Crystal, Space group, Case, Functional, Remark, Result
CaScCu2Al2, No. 164, -, PBEsol, -, E_f -0.3 eV per atom
AgCd2AlTe4, No. 121, -, PBEsol, -, hole effective mass (harmonic mean over directions) 0.226 m_e; modulus of rigidity (Hill average) 15.60 GPa; E_Hill 41.97 GPa; elastic constant C11 58.78 GPa; elastic constant C12 38.44 GPa
Zr2N, Pnnm, -, r2SCAN, -, lattice parameter a 5.401 Å; cell parameter along the b axis 5.428 Å; c-axis lattice parameter 3.303 Å; mass density 6.738 g/cm^3; average nearest-neighbour interatomic distance 2.270 Å; mean Zr–neighbor distance (3 nearest neighbors) 2.271 Å
SrTi2Ir3, No. 123, on the lattice of LaTi2Ir3, HSE06, -, DOS within ~0.2 eV of E_F 0.475 states/eV per atom
Ti3InB, No. 221, -, LDA, -, lowest q = 0 optical phonon frequency ν_opt (minus sign if imaginary) 153.1 cm^-1
AuLiCu2, No. 123, -, PBEsol, -, E_f -0.2 eV per atom
V2CSn MAX phase, No. 194, -, SevenNet-0 (machine-learned potential), -, lowest q = 0 optical phonon frequency ν_opt (minus sign if imaginary) 57.80 cm^-1
CsK2Br3, P-3m1, -, LDA, -, hole effective mass (harmonic mean over directions) 1.418 m_e
Mg2CdSe2Te, No. 36, -, r2SCAN, -, volume 29 Å3/atom
Pd3Pt2AuIn6, No. 71, -, LDA, doubtful: it includes the strain energy of another functional's geometry, E_f -0.4 eV per atom
CaAl2Se4, No. 82, -, r2SCAN+D3(BJ), -, hole effective mass (harmonic mean over directions) 1.230 m_e
CsNaSe, P4/nmm, -, MACE-MPA-0 (machine-learned potential), -, E_f -1.1 eV per atom
Mn3Pb, No. 99, -, PBEsol, -, polycrystalline shear wave velocity 2.332 km s⁻¹; Debye temperature from elastic constants 315.4 K
Pd3Cu2In, No. 187, -, HSE06, -, computed band gap 0.0 eV
Ca2GeI6, No. 166, -, r2SCAN+D3(BJ), doubtful, hole effective mass (harmonic mean over directions) 2.420 m_e
TeSeO6, No. 155, 2 + 2 superlattice, LDA, doubtful: it includes the strain energy of another functional's geometry, E_f -0.9 eV per atom
Rb2TlSbO4, No. 44, -, LDA, -, hole effective mass (harmonic mean over directions) 0.983 m_e
LaNiAs, No. 194, -, vdW-DF-cx, -, DOS within ~0.2 eV of E_F 0.403 states/eV per atom
MgHgBe2Te4, P3m1, -, r2SCAN, -, lowest q = 0 optical phonon frequency ν_opt (minus sign if imaginary) 20.70 cm^-1
AgCuAl, No. 9, -, LDA, -, DOS within ~0.2 eV of E_F 0.287 states/eV per atom
HOF, No. 19, at 4 GPa, rVV10, without LO-TO splitting, highest-frequency Γ mode without LO–TO splitting 3217 cm^-1
HgCd3S2Te2, No. 156, on the lattice of HgZn3S2Te2, HSEsol, -, computed band gap 0.5 eV
B3N2P, No. 119, "+4.5% uniaxial strain along [100], other dimensions held", PET-OMat-S (machine-learned potential), -, lowest q = 0 optical phonon frequency ν_opt (minus sign if imaginary) 306.8 cm^-1
Mg2AlSn, No. 139, -, PET-MAD-S 1.6 (machine-learned potential), -, compression modulus 52 GPa